HfCu3O5 in P2_1, monoclinic; r²SCAN; energy above competing phases: 46 meV/atom; cohesive energy: 5.32 eV/atom
Sc2ReOs4IrB2 in P4/mbm; r²SCAN (remark: with spin-orbit coupling); energy above competing phases: 46 meV/atom
BeMg3O4 in P1, triclinic; HSE; energy above competing phases: 50 meV/atom
Ga2Ni2Cr in Cmmm, orthorhombic; r²SCAN; energy above competing phases: 64 meV/atom; cohesive energy: 3.95 eV/atom; states at Fermi level: 0.33 per eV per atom
Pd4Ir2Mn4Si in I4mm, tetragonal; r²SCAN; energy above competing phases: 152 meV/atom; states at Fermi level: 0.48 per eV per atom
Fe4MnN5 in Imm2, orthorhombic; r²SCAN; energy above competing phases: 32 meV/atom; states at Fermi level: 0.30 per eV per atom
CoLa2N2 in I4/mmm, tetragonal; r²SCAN; energy above competing phases: 57 meV/atom; states at Fermi level: 0.34 per eV per atom
NbTaZr4N6 in Pm, monoclinic; r²SCAN; energy above competing phases: 53 meV/atom; states at Fermi level: 0.07 per eV per atom
LiAl(SO3)2·10H2O in P1, triclinic; r2SCAN+rVV10; energy above competing phases: 53 meV/atom
CrGe3 in Cmmm, orthorhombic; r²SCAN; energy above competing phases: 47 meV/atom; states at Fermi level: 0.10 per eV per atom
Ni2NbHf in Pm, monoclinic; r²SCAN; energy above competing phases: 55 meV/atom
Sn3AlAg2Ge3 in Pmma, orthorhombic; r²SCAN; energy above competing phases: 56 meV/atom; cohesive energy: 3.38 eV/atom; states at Fermi level: 0.11 per eV per atom
HgSiSF6 in P-1, triclinic; r²SCAN (remark: with spin-orbit coupling); energy above competing phases: 93 meV/atom
GaMnMgCuO4 in I-4, tetragonal; r2SCAN+U; energy above competing phases: 133 meV/atom
CoGaAl2 in Cm; r²SCAN; energy above competing phases: 16 meV/atom
Au5CuSe3 in P1, triclinic; r2SCAN+rVV10; energy above competing phases: 28 meV/atom; states at Fermi level: 0.32 per eV per atom